DFT results

AuSn4Sr (Cmcm) was studied in r²SCAN, where its strontium electric field gradient (Vzz) equals 1.95 ×10²¹ V/m², its strontium electric field gradient (EFG) asymmetry parameter equals 0.14, its abs(CQ) for Sr equals 14.4 MHz and its highest pure quadrupole resonance frequency of strontium equals 2.40 MHz.
Within r2SCAN+U, DyFe2O8Pa (I-4m2) is found to have an electron effective mass for density of states calculations of 7.2 m_e, an effective density of states for electrons at room temperature of 4.8e+20 cm^-3, an E(next same-spin CB) − E(lowest CB) of 0.09 eV, an effective mass of a hole (m*h) of 1.5 m_e, a hole DOS mass mdh of 2.2 m_e and a valence-band effective DOS at room temperature of 8.3e+19 cm^-3.